Simulation summary

## Ga2AlP3 [Imm2]
PBE+D3(BJ) results
theoretical smallest direct gap: 1.971 eV